Computed values

With DFT-r2SCAN, we obtain for a (11$\bar{1}$)-oriented surface of monoclinic HfTiO$_{4}$ (space group P2/c, no. 13) an adsorption energy of NH3 on a metal or metalloid ion of -1.53 eV.

Calculations on the (100) surface of B-Ta2O5 (space group C2/c) (on: cation) with DFT-r2SCAN yield an adsorption energy of NH3 on a metal or metalloid ion of -1.32 eV.

Calculations on a (10$\bar{1}$2)-oriented surface of α-quartz-type BAsO$_{4}$ with DFT-r2SCAN (remark: with the NH3 split) yield an adsorption energy of NH3 on a metal or metalloid ion of -2.23 eV.

With DFT-r2SCAN, we obtain for the (011) surface of CrVO4-type VPO4 (space group Cmcm) (on: cation) an adsorption energy of NH3 on a metal or metalloid ion of -1.65 eV.

With r²SCAN+U, we obtain for a (110)-oriented surface of tetragonal MnO$_{2}$ (space group I4/m, no. 87) (on: cation) an adsorption energy of NH3 on a metal or metalloid ion of -1.61 eV.

Calculations on the (20-1) surface of Au2TiWO6 (space group C2) (on: cation) with r²SCAN+U yield an adsorption energy of NH3 on a metal or metalloid ion of -1.46 eV.

Calculations on a (001)-oriented surface of monoclinic Ti$_{8}$Nb$_{3}$SbO$_{26}$ (space group P2/m, no. 10) (on: cation) with DFT-r2SCAN yield an adsorption energy of NH3 on a metal or metalloid ion of -1.14 eV.

With DFT-r2SCAN, we obtain for a (010)-oriented surface of orthorhombic PtHfO$_{4}$ (space group Cmmm, no. 65) (on: cation) an adsorption energy of NH3 on a metal or metalloid ion of -1.49 eV.

Calculations on a (133)-oriented surface of orthorhombic Ce$_{4}$PtO$_{9}$ (space group Fmmm, no. 69) with DFT-r2SCAN yield an adsorption energy of NH3 on a metal or metalloid ion of -2.33 eV.

Calculations on a (110)-oriented surface of CaNiSi$_{2}$O$_{6}$ clinopyroxene (on: cation) with DFT-r2SCAN (remark: with the NH3 split) yield an adsorption energy of NH3 on a metal or metalloid ion of -1.30 eV.

With DFT-r2SCAN, we obtain for a (10$\bar{1}$1)-oriented surface of rhombohedral CoGa$_{3}$(BO$_{3}$)$_{4}$ (space group R32, no. 155) an adsorption energy of NH3 on a metal or metalloid ion of -2.12 eV.

With r²SCAN+U, we obtain for the (100) surface of Ni6PtO8 (space group Fm-3m) (on: cation) an adsorption energy of NH3 on a metal or metalloid ion of -1.71 eV.